Relaxed structures from a DFT study of these cases:
- a 2-atom Mn cluster on Rh(111)
- a single Mn adatom on Rh(111)
- a 3-atom Mn cluster on Rh(111)
- a 4-atom Mn cluster on Rh(111)
- a 5-atom Mn cluster on Rh(111)
- a 6-atom Mn cluster on Rh(111)

They can include metastable forms and reference structures, such as a clean host or a free molecule. Learned potentials proposed many of the starting structures, and made any amorphous part.

A slab (Mn5Rh64, net moment 4.2 μB), relaxed in RPBE with the first 32 atoms held:
69
Lattice="10.9002 0 0 5.4501 9.4399 0 0 0 25.5347" pbc="T T F"
Rh 1.362 0.787 2.035
Rh 4.088 0.787 2.035
Rh 6.812 0.787 2.035
Rh 9.538 0.787 2.035
Rh 2.725 3.147 2.035
Rh 5.45 3.147 2.035
Rh 8.175 3.147 2.035
Rh 10.9 3.147 2.035
Rh 4.088 5.506 2.035
Rh 6.812 5.506 2.035
Rh 9.538 5.506 2.035
Rh 12.262 5.506 2.035
Rh 5.45 7.866 2.035
Rh 8.175 7.866 2.035
Rh 10.9 7.866 2.035
Rh 13.625 7.866 2.035
Rh 2.725 1.573 4.259
Rh 5.45 1.573 4.259
Rh 8.175 1.573 4.259
Rh 10.9 1.573 4.259
Rh 4.088 3.933 4.259
Rh 6.812 3.933 4.259
Rh 9.538 3.933 4.259
Rh 12.262 3.933 4.259
Rh 5.45 6.293 4.259
Rh 8.175 6.293 4.259
Rh 10.9 6.293 4.259
Rh 13.625 6.293 4.259
Rh 6.812 8.653 4.259
Rh 9.538 8.653 4.259
Rh 12.262 8.653 4.259
Rh 14.988 8.653 4.259
Rh 2.727 0.009 6.442
Rh 5.452 0.002 6.448
Rh 4.088 2.364 6.446
Rh 6.815 2.366 6.449
Rh 8.174 4.71 6.441
Rh 4.087 7.072 6.449
Rh 6.806 7.078 6.441
Rh 9.542 7.081 6.437
Rh 12.265 7.074 6.446
Rh 0.005 0.004 6.452
Rh 8.178 -0.001 6.458
Rh 1.368 2.367 6.455
Rh 9.545 2.368 6.459
Rh 2.723 4.71 6.462
Rh 5.44 4.715 6.454
Rh 10.909 4.716 6.456
Rh 6.824 0.777 8.649
Rh 9.535 0.779 8.649
Rh 5.451 7.871 8.645
Rh 8.171 7.864 8.636
Rh 10.898 7.871 8.644
Rh 13.626 7.885 8.643
Rh 1.362 0.732 8.681
Rh 4.095 0.723 8.677
Rh 2.739 3.133 8.686
Rh 5.503 3.113 8.688
Rh 8.18 3.147 8.658
Rh 10.861 3.121 8.713
Rh 6.844 5.532 8.675
Rh 9.487 5.542 8.655
Rh 4.084 5.562 8.716
Rh 12.253 5.563 8.712
Mn 5.458 4.704 10.649
Mn 4.152 2.243 10.682
Mn 1.37 2.288 10.689
Mn 13.558 4.727 10.71
Mn 10.78 4.785 10.656

A slab (Mn5Rh64, net moment 6.9 μB), relaxed in r2SCAN+rVV10 with the first 32 atoms held:
69
Lattice="10.7147 0 0 5.3573 9.2792 0 0 0 25.1" pbc="T T F"
Rh 1.339 0.774 2
Rh 4.019 0.774 2
Rh 6.696 0.774 2
Rh 9.376 0.774 2
Rh 2.679 3.093 2
Rh 5.357 3.093 2
Rh 8.036 3.093 2
Rh 10.715 3.093 2
Rh 4.019 5.412 2
Rh 6.696 5.412 2
Rh 9.376 5.412 2
Rh 12.054 5.412 2
Rh 5.357 7.732 2
Rh 8.036 7.732 2
Rh 10.715 7.732 2
Rh 13.393 7.732 2
Rh 2.679 1.546 4.187
Rh 5.357 1.546 4.187
Rh 8.036 1.546 4.187
Rh 10.715 1.546 4.187
Rh 4.019 3.866 4.187
Rh 6.696 3.866 4.187
Rh 9.376 3.866 4.187
Rh 12.054 3.866 4.187
Rh 5.357 6.186 4.187
Rh 8.036 6.186 4.187
Rh 10.715 6.186 4.187
Rh 13.393 6.186 4.187
Rh 6.696 8.506 4.187
Rh 9.376 8.506 4.187
Rh 12.054 8.506 4.187
Rh 14.733 8.506 4.187
Rh 4.02 2.319 6.345
Rh 6.705 2.318 6.345
Rh 9.376 2.322 6.343
Rh 12.047 2.319 6.34
Rh 5.365 4.645 6.329
Rh 13.39 4.646 6.34
Rh 4.02 6.965 6.349
Rh 12.052 6.958 6.343
Rh 5.354 9.274 6.35
Rh 8.035 9.269 6.329
Rh 10.72 9.273 6.345
Rh 13.401 9.274 6.339
Rh 8.033 4.642 6.357
Rh 10.712 4.641 6.364
Rh 6.692 6.962 6.355
Rh 9.372 6.961 6.357
Rh 1.393 0.805 8.514
Rh 4.023 0.771 8.503
Rh 6.668 0.79 8.537
Rh 9.368 0.829 8.538
Rh 2.68 3.092 8.502
Rh 5.362 3.089 8.503
Rh 8.033 3.101 8.518
Rh 10.72 3.099 8.518
Rh 4.018 5.35 8.514
Rh 6.698 5.379 8.541
Rh 9.375 5.413 8.524
Rh 12.052 5.404 8.518
Rh 8.066 7.748 8.541
Rh 10.707 7.731 8.518
Rh 13.341 7.712 8.537
Rh 5.346 7.739 8.552
Mn 10.813 0.233 10.525
Mn 14.581 6.759 10.524
Mn 6.683 6.968 10.57
Mn 13.399 9.276 10.557
Mn 4.697 8.114 12.509

A slab (Mn5Rh64, net moment 4.3 μB), relaxed in RPBE with the first 32 atoms held:
69
Lattice="10.9002 0 0 5.4501 9.4399 0 0 0 25.5347" pbc="T T F"
Rh 1.362 0.787 2.035
Rh 4.088 0.787 2.035
Rh 6.812 0.787 2.035
Rh 9.538 0.787 2.035
Rh 2.725 3.147 2.035
Rh 5.45 3.147 2.035
Rh 8.175 3.147 2.035
Rh 10.9 3.147 2.035
Rh 4.088 5.506 2.035
Rh 6.812 5.506 2.035
Rh 9.538 5.506 2.035
Rh 12.262 5.506 2.035
Rh 5.45 7.866 2.035
Rh 8.175 7.866 2.035
Rh 10.9 7.866 2.035
Rh 13.625 7.866 2.035
Rh 2.725 1.573 4.259
Rh 5.45 1.573 4.259
Rh 8.175 1.573 4.259
Rh 10.9 1.573 4.259
Rh 4.088 3.933 4.259
Rh 6.812 3.933 4.259
Rh 9.538 3.933 4.259
Rh 12.262 3.933 4.259
Rh 5.45 6.293 4.259
Rh 8.175 6.293 4.259
Rh 10.9 6.293 4.259
Rh 13.625 6.293 4.259
Rh 6.812 8.653 4.259
Rh 9.538 8.653 4.259
Rh 12.262 8.653 4.259
Rh 14.988 8.653 4.259
Rh 4.09 2.358 6.443
Rh 6.821 2.356 6.446
Rh 9.538 2.358 6.443
Rh 12.257 2.357 6.444
Rh 5.455 4.728 6.441
Rh 13.625 4.726 6.444
Rh 4.089 7.084 6.449
Rh 12.264 7.08 6.444
Rh 8.17 9.432 6.442
Rh 10.908 9.434 6.447
Rh 13.636 9.433 6.449
Rh 8.171 4.722 6.452
Rh 10.9 4.72 6.46
Rh 6.81 7.082 6.455
Rh 9.534 7.082 6.452
Rh 5.447 9.436 6.45
Rh 4.097 0.784 8.639
Rh 2.729 3.144 8.635
Rh 5.456 3.14 8.638
Rh 8.173 3.158 8.646
Rh 10.906 3.158 8.648
Rh 9.539 5.506 8.65
Rh 12.256 5.497 8.649
Rh 10.889 7.863 8.647
Rh 1.421 0.825 8.677
Rh 6.79 0.799 8.689
Rh 9.53 0.851 8.689
Rh 4.084 5.439 8.676
Rh 6.82 5.474 8.687
Rh 13.567 7.84 8.688
Rh 5.445 7.868 8.667
Rh 8.207 7.875 8.689
Mn 10.962 0.127 10.644
Mn 14.898 6.951 10.649
Mn 6.756 7.118 10.722
Mn 13.677 9.404 10.715
Mn 4.803 8.246 12.614

A slab (Mn6Rh64, net moment 0.1 μB), relaxed in PBEsol with the first 32 atoms held:
70
Lattice="10.692 0 0 5.346 9.2596 0 0 0 25.047" pbc="T T F"
Rh 1.336 0.772 1.996
Rh 4.01 0.772 1.996
Rh 6.682 0.772 1.996
Rh 9.356 0.772 1.996
Rh 2.673 3.087 1.996
Rh 5.346 3.087 1.996
Rh 8.019 3.087 1.996
Rh 10.692 3.087 1.996
Rh 4.01 5.401 1.996
Rh 6.682 5.401 1.996
Rh 9.356 5.401 1.996
Rh 12.028 5.401 1.996
Rh 5.346 7.716 1.996
Rh 8.019 7.716 1.996
Rh 10.692 7.716 1.996
Rh 13.365 7.716 1.996
Rh 2.673 1.543 4.178
Rh 5.346 1.543 4.178
Rh 8.019 1.543 4.178
Rh 10.692 1.543 4.178
Rh 4.01 3.858 4.178
Rh 6.682 3.858 4.178
Rh 9.356 3.858 4.178
Rh 12.028 3.858 4.178
Rh 5.346 6.173 4.178
Rh 8.019 6.173 4.178
Rh 10.692 6.173 4.178
Rh 13.365 6.173 4.178
Rh 6.682 8.488 4.178
Rh 9.356 8.488 4.178
Rh 12.028 8.488 4.178
Rh 14.702 8.488 4.178
Rh 2.667 0.004 6.33
Rh 5.352 0.003 6.325
Rh 1.348 2.319 6.343
Rh 4.009 2.321 6.339
Rh 6.679 2.312 6.331
Rh 9.358 2.315 6.337
Rh 2.68 4.636 6.333
Rh 5.343 4.63 6.325
Rh 8.019 4.634 6.334
Rh 10.695 4.637 6.334
Rh 4.009 6.945 6.324
Rh 6.678 6.94 6.333
Rh 9.352 6.936 6.325
Rh 12.034 6.945 6.335
Rh 5.353 9.258 6.334
Rh 13.363 9.254 6.339
Rh 4.007 0.725 8.508
Rh 1.34 0.78 8.501
Rh 6.683 0.768 8.498
Rh 9.358 0.789 8.486
Rh 5.394 3.051 8.531
Rh 8.038 3.073 8.485
Rh 10.679 3.079 8.486
Rh 4.026 5.413 8.492
Rh 6.726 5.363 8.535
Rh 9.355 5.397 8.5
Rh 11.99 5.375 8.531
Rh 8.044 7.73 8.522
Rh 10.644 7.736 8.501
Rh 5.345 7.774 8.527
Rh 13.36 7.766 8.549
Rh 2.633 3.08 8.56
Mn 4.013 2.252 10.431
Mn 6.64 6.9 10.423
Mn 11.926 6.957 10.428
Mn 5.312 4.562 10.471
Mn 13.396 4.75 10.489
Mn 14.712 6.984 10.492

A slab (Mn6Rh64, net moment 0.1 μB), relaxed in PBEsol with the first 32 atoms held:
70
Lattice="10.692 0 0 5.346 9.2596 0 0 0 25.047" pbc="T T F"
Rh 1.336 0.772 1.996
Rh 4.01 0.772 1.996
Rh 6.682 0.772 1.996
Rh 9.356 0.772 1.996
Rh 2.673 3.087 1.996
Rh 5.346 3.087 1.996
Rh 8.019 3.087 1.996
Rh 10.692 3.087 1.996
Rh 4.01 5.401 1.996
Rh 6.682 5.401 1.996
Rh 9.356 5.401 1.996
Rh 12.028 5.401 1.996
Rh 5.346 7.716 1.996
Rh 8.019 7.716 1.996
Rh 10.692 7.716 1.996
Rh 13.365 7.716 1.996
Rh 2.673 1.543 4.178
Rh 5.346 1.543 4.178
Rh 8.019 1.543 4.178
Rh 10.692 1.543 4.178
Rh 4.01 3.858 4.178
Rh 6.682 3.858 4.178
Rh 9.356 3.858 4.178
Rh 12.028 3.858 4.178
Rh 5.346 6.173 4.178
Rh 8.019 6.173 4.178
Rh 10.692 6.173 4.178
Rh 13.365 6.173 4.178
Rh 6.682 8.488 4.178
Rh 9.356 8.488 4.178
Rh 12.028 8.488 4.178
Rh 14.702 8.488 4.178
Rh 8.019 0.01 6.334
Rh 10.687 0.006 6.337
Rh 1.337 2.317 6.332
Rh 4.008 2.314 6.338
Rh 6.679 2.314 6.324
Rh 9.353 2.324 6.334
Rh 2.675 4.622 6.328
Rh 5.353 4.626 6.333
Rh 8.017 4.629 6.328
Rh 10.689 4.631 6.335
Rh 4.015 6.945 6.33
Rh 6.684 6.939 6.331
Rh 9.355 6.945 6.331
Rh 12.023 6.94 6.329
Rh 8.023 9.259 6.337
Rh 10.688 9.257 6.333
Rh 6.677 0.718 8.521
Rh 9.357 0.743 8.542
Rh 1.34 0.769 8.489
Rh 4.001 0.761 8.505
Rh 2.672 3.081 8.5
Rh 5.298 3.051 8.52
Rh 7.998 3.082 8.5
Rh 10.741 3.06 8.532
Rh 3.984 5.424 8.519
Rh 9.359 5.399 8.505
Rh 12.084 5.424 8.519
Rh 6.676 5.458 8.543
Rh 5.339 7.732 8.491
Rh 10.729 7.734 8.523
Rh 13.373 7.718 8.484
Rh 7.98 7.755 8.511
Mn 5.382 4.574 10.427
Mn 9.318 6.938 10.427
Mn 6.666 2.232 10.454
Mn 9.333 2.42 10.458
Mn 8.006 4.659 10.51
Mn 10.769 4.681 10.453

A slab (Mn6Rh64, net moment 8.6 μB), relaxed in PBEsol with the first 32 atoms held:
70
Lattice="10.692 0 0 5.346 9.2596 0 0 0 25.047" pbc="T T F"
Rh 1.336 0.772 1.996
Rh 4.01 0.772 1.996
Rh 6.682 0.772 1.996
Rh 9.356 0.772 1.996
Rh 2.673 3.087 1.996
Rh 5.346 3.087 1.996
Rh 8.019 3.087 1.996
Rh 10.692 3.087 1.996
Rh 4.01 5.401 1.996
Rh 6.682 5.401 1.996
Rh 9.356 5.401 1.996
Rh 12.028 5.401 1.996
Rh 5.346 7.716 1.996
Rh 8.019 7.716 1.996
Rh 10.692 7.716 1.996
Rh 13.365 7.716 1.996
Rh 2.673 1.543 4.178
Rh 5.346 1.543 4.178
Rh 8.019 1.543 4.178
Rh 10.692 1.543 4.178
Rh 4.01 3.858 4.178
Rh 6.682 3.858 4.178
Rh 9.356 3.858 4.178
Rh 12.028 3.858 4.178
Rh 5.346 6.173 4.178
Rh 8.019 6.173 4.178
Rh 10.692 6.173 4.178
Rh 13.365 6.173 4.178
Rh 6.682 8.488 4.178
Rh 9.356 8.488 4.178
Rh 12.028 8.488 4.178
Rh 14.702 8.488 4.178
Rh 0.001 0.003 6.333
Rh 2.675 0.004 6.326
Rh 5.342 0.001 6.333
Rh 8.016 0.001 6.339
Rh 4.009 2.318 6.331
Rh 6.676 2.324 6.344
Rh 9.35 2.318 6.331
Rh 12.025 2.314 6.321
Rh 2.674 4.624 6.324
Rh 5.345 4.624 6.336
Rh 8.022 4.623 6.335
Rh 10.7 4.625 6.333
Rh 6.68 6.942 6.327
Rh 9.361 6.938 6.332
Rh 12.029 6.941 6.329
Rh 14.7 6.944 6.322
Rh 1.334 0.707 8.525
Rh 4.01 0.73 8.522
Rh 6.685 0.763 8.488
Rh 9.347 0.763 8.491
Rh 2.656 3.081 8.476
Rh 8.01 3.082 8.502
Rh 10.634 3.06 8.516
Rh 6.727 5.424 8.515
Rh 9.347 5.41 8.539
Rh 4.029 5.466 8.507
Rh 12.031 5.458 8.534
Rh 5.35 7.722 8.486
Rh 8.026 7.708 8.483
Rh 10.692 7.722 8.487
Rh 13.366 7.738 8.485
Rh 5.368 3.049 8.565
Mn 11.94 2.22 10.422
Mn 2.734 4.658 10.404
Mn 5.348 4.669 10.445
Mn 3.857 2.256 10.493
Mn 10.788 4.573 10.501
Mn 2.076 3.463 12.234

A slab (Mn6Rh64, net moment 3.7 μB), relaxed in r2SCAN+rVV10 with the first 32 atoms held:
70
Lattice="10.7147 0 0 5.3573 9.2792 0 0 0 25.1" pbc="T T F"
Rh 1.339 0.774 2
Rh 4.019 0.774 2
Rh 6.696 0.774 2
Rh 9.376 0.774 2
Rh 2.679 3.093 2
Rh 5.357 3.093 2
Rh 8.036 3.093 2
Rh 10.715 3.093 2
Rh 4.019 5.412 2
Rh 6.696 5.412 2
Rh 9.376 5.412 2
Rh 12.054 5.412 2
Rh 5.357 7.732 2
Rh 8.036 7.732 2
Rh 10.715 7.732 2
Rh 13.393 7.732 2
Rh 2.679 1.546 4.187
Rh 5.357 1.546 4.187
Rh 8.036 1.546 4.187
Rh 10.715 1.546 4.187
Rh 4.019 3.866 4.187
Rh 6.696 3.866 4.187
Rh 9.376 3.866 4.187
Rh 12.054 3.866 4.187
Rh 5.357 6.186 4.187
Rh 8.036 6.186 4.187
Rh 10.715 6.186 4.187
Rh 13.393 6.186 4.187
Rh 6.696 8.506 4.187
Rh 9.376 8.506 4.187
Rh 12.054 8.506 4.187
Rh 14.733 8.506 4.187
Rh 2.668 0.007 6.331
Rh 5.369 0.006 6.324
Rh 4.019 2.329 6.349
Rh 6.695 2.32 6.349
Rh 9.372 6.945 6.323
Rh 6.69 6.954 6.346
Rh 12.062 6.957 6.348
Rh 1.347 2.324 6.363
Rh 9.376 2.32 6.362
Rh 2.689 4.648 6.36
Rh 5.353 4.641 6.356
Rh 8.034 4.641 6.352
Rh 10.718 4.644 6.352
Rh 4.019 6.956 6.351
Rh 5.36 9.278 6.352
Rh 13.393 9.275 6.354
Rh 4.019 0.717 8.497
Rh 1.345 0.773 8.527
Rh 6.694 0.77 8.521
Rh 9.377 0.786 8.515
Rh 8.05 3.082 8.514
Rh 10.705 3.088 8.517
Rh 9.373 5.414 8.521
Rh 8.078 7.754 8.509
Rh 10.667 7.755 8.492
Rh 2.646 3.072 8.583
Rh 5.394 3.06 8.563
Rh 4.03 5.42 8.553
Rh 6.739 5.386 8.562
Rh 12.014 5.397 8.556
Rh 5.363 7.78 8.554
Rh 13.383 7.773 8.576
Mn 4.012 2.117 10.513
Mn 6.798 7.001 10.499
Mn 11.858 7.049 10.526
Mn 5.403 4.544 10.585
Mn 13.319 4.66 10.58
Mn 14.725 7.079 10.596

A slab (Mn6Rh64, net moment 0.1 μB), relaxed in RPBE with the first 32 atoms held:
70
Lattice="10.9002 0 0 5.4501 9.4399 0 0 0 25.5347" pbc="T T F"
Rh 1.362 0.787 2.035
Rh 4.088 0.787 2.035
Rh 6.812 0.787 2.035
Rh 9.538 0.787 2.035
Rh 2.725 3.147 2.035
Rh 5.45 3.147 2.035
Rh 8.175 3.147 2.035
Rh 10.9 3.147 2.035
Rh 4.088 5.506 2.035
Rh 6.812 5.506 2.035
Rh 9.538 5.506 2.035
Rh 12.262 5.506 2.035
Rh 5.45 7.866 2.035
Rh 8.175 7.866 2.035
Rh 10.9 7.866 2.035
Rh 13.625 7.866 2.035
Rh 2.725 1.573 4.259
Rh 5.45 1.573 4.259
Rh 8.175 1.573 4.259
Rh 10.9 1.573 4.259
Rh 4.088 3.933 4.259
Rh 6.812 3.933 4.259
Rh 9.538 3.933 4.259
Rh 12.262 3.933 4.259
Rh 5.45 6.293 4.259
Rh 8.175 6.293 4.259
Rh 10.9 6.293 4.259
Rh 13.625 6.293 4.259
Rh 6.812 8.653 4.259
Rh 9.538 8.653 4.259
Rh 12.262 8.653 4.259
Rh 14.988 8.653 4.259
Rh 2.716 0.005 6.44
Rh 5.459 0.004 6.435
Rh 6.808 2.359 6.45
Rh 9.534 7.069 6.435
Rh 1.375 2.365 6.461
Rh 4.088 2.368 6.456
Rh 9.54 2.36 6.457
Rh 2.735 4.728 6.46
Rh 5.445 4.721 6.453
Rh 8.173 4.724 6.452
Rh 10.905 4.727 6.452
Rh 4.088 7.077 6.452
Rh 6.806 7.074 6.452
Rh 12.27 7.079 6.454
Rh 5.456 9.436 6.452
Rh 13.624 9.432 6.458
Rh 9.54 0.802 8.645
Rh 8.192 3.134 8.644
Rh 10.888 3.14 8.645
Rh 4.087 0.734 8.655
Rh 1.367 0.793 8.658
Rh 6.812 0.783 8.655
Rh 2.687 3.133 8.734
Rh 5.496 3.11 8.706
Rh 4.1 5.516 8.686
Rh 6.858 5.473 8.708
Rh 9.537 5.504 8.658
Rh 12.221 5.482 8.703
Rh 5.452 7.924 8.699
Rh 8.207 7.884 8.672
Rh 10.85 7.889 8.65
Rh 13.615 7.916 8.724
Mn 4.091 2.229 10.661
Mn 5.458 4.633 10.713
Mn 13.606 4.794 10.728
Mn 6.833 7.072 10.651
Mn 12.103 7.116 10.66
Mn 14.989 7.163 10.73

A slab (Mn6Rh64, net moment 12.1 μB), relaxed in r2SCAN+rVV10 with the first 32 atoms held:
70
Lattice="10.7147 0 0 5.3573 9.2792 0 0 0 25.1" pbc="T T F"
Rh 1.339 0.774 2
Rh 4.019 0.774 2
Rh 6.696 0.774 2
Rh 9.376 0.774 2
Rh 2.679 3.093 2
Rh 5.357 3.093 2
Rh 8.036 3.093 2
Rh 10.715 3.093 2
Rh 4.019 5.412 2
Rh 6.696 5.412 2
Rh 9.376 5.412 2
Rh 12.054 5.412 2
Rh 5.357 7.732 2
Rh 8.036 7.732 2
Rh 10.715 7.732 2
Rh 13.393 7.732 2
Rh 2.679 1.546 4.187
Rh 5.357 1.546 4.187
Rh 8.036 1.546 4.187
Rh 10.715 1.546 4.187
Rh 4.019 3.866 4.187
Rh 6.696 3.866 4.187
Rh 9.376 3.866 4.187
Rh 12.054 3.866 4.187
Rh 5.357 6.186 4.187
Rh 8.036 6.186 4.187
Rh 10.715 6.186 4.187
Rh 13.393 6.186 4.187
Rh 6.696 8.506 4.187
Rh 9.376 8.506 4.187
Rh 12.054 8.506 4.187
Rh 14.733 8.506 4.187
Rh 2.686 0.003 6.328
Rh 10.712 0.003 6.348
Rh 12.051 2.322 6.342
Rh 5.356 4.63 6.344
Rh 8.04 4.629 6.341
Rh 10.721 4.637 6.343
Rh 6.693 6.96 6.337
Rh 9.383 6.956 6.344
Rh 12.056 6.957 6.346
Rh 14.729 6.956 6.342
Rh 5.353 0.004 6.356
Rh 8.031 0 6.364
Rh 4.012 2.328 6.359
Rh 6.69 2.327 6.367
Rh 9.369 2.321 6.351
Rh 2.679 4.63 6.355
Rh 1.341 0.712 8.514
Rh 4.017 0.733 8.539
Rh 6.699 0.766 8.521
Rh 9.37 0.764 8.522
Rh 2.653 3.088 8.549
Rh 8.03 3.095 8.531
Rh 10.663 3.07 8.536
Rh 6.749 5.442 8.507
Rh 9.354 5.429 8.541
Rh 4.038 5.461 8.532
Rh 5.361 7.735 8.513
Rh 8.041 7.731 8.502
Rh 10.714 7.737 8.516
Rh 13.396 7.745 8.515
Rh 5.379 3.063 8.592
Rh 12.05 5.464 8.556
Mn 11.852 2.093 10.535
Mn 5.491 4.727 10.516
Mn 13.451 4.81 10.531
Mn 3.928 2.243 10.588
Mn 10.702 4.62 10.564
Mn 2.024 3.451 12.511

A slab (Mn6Rh64, net moment 8.7 μB), relaxed in RPBE with the first 32 atoms held:
70
Lattice="10.9002 0 0 5.4501 9.4399 0 0 0 25.5347" pbc="T T F"
Rh 1.362 0.787 2.035
Rh 4.088 0.787 2.035
Rh 6.812 0.787 2.035
Rh 9.538 0.787 2.035
Rh 2.725 3.147 2.035
Rh 5.45 3.147 2.035
Rh 8.175 3.147 2.035
Rh 10.9 3.147 2.035
Rh 4.088 5.506 2.035
Rh 6.812 5.506 2.035
Rh 9.538 5.506 2.035
Rh 12.262 5.506 2.035
Rh 5.45 7.866 2.035
Rh 8.175 7.866 2.035
Rh 10.9 7.866 2.035
Rh 13.625 7.866 2.035
Rh 2.725 1.573 4.259
Rh 5.45 1.573 4.259
Rh 8.175 1.573 4.259
Rh 10.9 1.573 4.259
Rh 4.088 3.933 4.259
Rh 6.812 3.933 4.259
Rh 9.538 3.933 4.259
Rh 12.262 3.933 4.259
Rh 5.45 6.293 4.259
Rh 8.175 6.293 4.259
Rh 10.9 6.293 4.259
Rh 13.625 6.293 4.259
Rh 6.812 8.653 4.259
Rh 9.538 8.653 4.259
Rh 12.262 8.653 4.259
Rh 14.988 8.653 4.259
Rh 2.729 0.005 6.44
Rh 9.533 2.364 6.45
Rh 12.26 2.361 6.444
Rh 8.179 4.711 6.448
Rh 4.086 7.075 6.443
Rh 6.81 7.078 6.44
Rh 9.545 7.074 6.447
Rh 12.264 7.073 6.448
Rh 5.446 0.002 6.452
Rh 8.172 0 6.459
Rh 10.901 0.003 6.451
Rh 4.085 2.366 6.457
Rh 6.804 2.37 6.464
Rh 2.727 4.711 6.452
Rh 5.448 4.712 6.454
Rh 10.909 4.715 6.452
Rh 6.816 0.778 8.648
Rh 5.456 7.871 8.645
Rh 8.183 7.862 8.64
Rh 10.9 7.873 8.646
Rh 13.628 7.884 8.646
Rh 1.36 0.722 8.679
Rh 4.09 0.746 8.687
Rh 9.53 0.777 8.651
Rh 2.708 3.14 8.667
Rh 5.474 3.11 8.742
Rh 8.167 3.145 8.661
Rh 10.842 3.119 8.685
Rh 6.865 5.535 8.664
Rh 9.525 5.519 8.697
Rh 4.107 5.564 8.682
Rh 12.264 5.562 8.71
Mn 12.14 2.23 10.658
Mn 3.957 2.299 10.739
Mn 10.95 4.678 10.725
Mn 2.79 4.809 10.667
Mn 5.524 4.787 10.669
Mn 2.064 3.506 12.627
